Task: estimate the PBEsol on HSE06 geometries result for B on Al's site next to Zr on Al's site in wurtzite AlN [P63mc] (charge -1, spin 1, about Cs symmetry, nucleus: Al with 4 N at 1.87 to 1.90 Å, 5.39 Å from the atom with the most spin, mean of 2 alike) (remark: sensitive to the k-mesh; the isotropic part lacks core polarization).
Answer: a_iso(²⁷Al) 11.0 MHz and ²⁷Al anisotropic hyperfine constant b (A∥ = a + 2b) 0.61 MHz

Q: What does DD-PBE0 on HSE06 geometries give for Bi on the Al site in corundum (Al₂O₃) (charge +1, spin 1/2, about C3 symmetry, nucleus: Al with 6 O at 1.80 to 1.98 Å, 2.96 Å from the atom with the most spin, mean of 3 alike) (remark: the isotropic part lacks core polarization)?
A: The a_iso(²⁷Al) is -4.67 MHz and the ²⁷Al anisotropic hyperfine constant b (A∥ = a + 2b) is 0.32 MHz.